## gas-phase dissociative electron attachment e⁻ + Ti(CH2Ph)Cl3 → TiCl3 + CH2Ph⁻
ωB97M-V//ωB97X-D3(BJ) results
remark: not checked against measurements
thermochemical threshold energy at 0 K: 0.83 eV

## gas-phase ion-pair formation e⁻ + FeCp(SiH3)(CO)2 → Fe(SiH3)(CO)2⁺ (rearranged) + Cp⁻ + e⁻
PBE0-D3(BJ)//ωB97X-D3(BJ) results
remark: not checked against measurements; the double hybrid and the other functionals disagree
thermochemical threshold energy at 0 K: 9.50 eV

## gas-phase dissociative electron attachment e⁻ + ZnCpMe → ZnCp + CH3⁻
CCSD(T)//ωB97X-D3(BJ) results
remark: not checked against measurements
thermochemical threshold energy at 0 K: 3.06 eV

## gas-phase dissociative ionization e⁻ + Ru(NH2)(hfac)(CO)2 → Ru(NH2)(hfac)(CO)⁺ + CO + 2 e⁻, hfac: hexafluoroacetylacetonato
r2SCAN-D4//ωB97X-D3(BJ) results
remark: not checked against measurements
thermochemical threshold energy at 0 K: 9.80 eV